First-principles data

Task: estimate the RPBE ΔSCF on r²SCAN+rVV10 geometries result for a surface W atom (bonded to H and 10 W, and to Si of the adsorbate; level with the adsorbate-free surface's top heavy atom) beside reacted SiHMe3 (split into C3H9Si (on W) and H (on W)) on pristine W(110) (coverage = 0.88/nm2) (remark: its lab check passed, but had no case like this; other products may be lower).
Answer: binding energy of the W 4f7/2 photoemission line (zero at the Fermi level, calibrated using one measured line) 31.13 eV and ΔBE(W 4f7/2) vs. the substrate peak -0.26 eV

Task: estimate the PBEsol (partly with r²SCAN force constants) + T-matrix and Boltzmann transport result for interstitial Mg in 4H-SiC [P63mc] (4H polytype, charge +2, no free-carrier scattering, averaged over directions) (remark: the same calculation in r2SCAN missed its lab check on dopants that give free carriers; the defect's scattering is probably a little low; from a small supercell, whose images affect the defect strongly).
Answer: lattice heat conductivity for 1 × 10¹⁷ defects per cubic centimetre at room temperature 425 W/(m·K), κph (T = 300 K, n_def = 1 × 10¹⁸ cm⁻³) 420 W/(m·K), κL at room temperature with 1 × 10¹⁹ defects/cm³ 385 W/(m·K), phononic thermal conductivity at room temperature with 1 × 10²⁰ defects per cubic centimeter 264 W/(m·K) and phonon heat conductivity for 1 × 10²¹ defects per cubic centimeter at room temperature 125 W/(m·K)

Task: estimate the harmonic transition-state theory on RPBE//rev-vdW-DF2 result for the reaction Ru(PhEt)(chd)* → Ru(PhEt)* + chd* on Ru(0001) precovered with 5.0 O per nm² (1.59 nm² cell, PhEt: ethylbenzene, chd: 1,3-cyclohexadiene) (remark: DFT didn't follow the whole path; may be too fast, as any rise to the separated fragments isn't counted).
Answer: log10 γ (reaction probability per gas-phase collision with the surface, no blocking by the layer, 300 °C) -46.9

Q: What does r²SCAN+rVV10 give for an F atom (in F5W; bonded to W; F-W 1.90 Å; one of 4 alike) of the adsorbed product of the step N-H* + WF6 → N-WF5* + HF on NH2- and NH-covered beta-phase Si3N4(0001) (6.0 and 6.0 per nm², respectively) (coverage = 0.67/nm2) (remark: the product may have lower forms)?
A: The height along the surface normal, measured from the adsorbate-free slab's topmost heavy atom is 1.6 Å.

Q: What does r²SCAN+rVV10//rev-vdW-DF2 give for solid Zn2(C10H24N3O)2(Et)2 (C10H24N3O has SMILES CN(C)CC([O-])(CN(C)C)CN(C)C) (crystalline molecular solid, P-1 symmetry, primitive-cell Z = 1) (remark: the same calculation in rev-vdW-DF2 missed its lab check on differences between like compounds; melting and decomposition are ignored)?
A: The decimal logarithm of the saturated vapour pressure in Pa at 25 °C is -7.2, the decimal logarithm of the saturated vapour pressure in Pa at 100 °C is -2.2, the decimal logarithm of the saturated vapour pressure in Pa at 150 °C is 0.2, the decimal logarithm of the saturated vapour pressure in Pa at 200 °C is 2.0 and the subl. temp. (VP = 1 mmHg) is 476 K.

Q: What does PBEsol give for a substitutional Fe atom in α-titanium [P63/mmc] (remark: this method missed its lab check)?
A: The ΔEf at a hydrostatic volume change ΔV/V0 = -1.5% is -79 meV, the ΔEf at a hydrostatic volume change ΔV/V0 = +1.5% is 75 meV, the change in defect formation energy at -2% biaxial strain in the (001) plane is -77 meV, the change in defect formation energy at +2% biaxial strain in the (001) plane is 7 meV, the E_form(ε = -1%) − E_form(ε = 0), uniaxial σ ∥ [100], lowest-energy orientation is -28 meV and the E_form(ε = +1%) − E_form(ε = 0), uniaxial σ ∥ [100], lowest-energy orientation is -38 meV.

Task: estimate the B2GP-PLYP-D3(BJ)//ωB97X-D3(BJ) result for the gas-phase ion-pair formation e⁻ + AcOEt → CH3C(O)OCH2⁺ + CH3⁻ + e⁻ (parent molecule: ethyl acetate) (remark: not checked against measurements).
Answer: thermodynamic threshold energy at 0 K 10.86 eV

Q: What does r2SCAN give for rhombohedral alumina [R-3c] (corundum-type, [10-10] tensile loading, remaining stresses kept at zero)?
A: The smallest Christoffel matrix eigenvalue ρv² over all directions at 10% tensile strain is 33.8 GPa.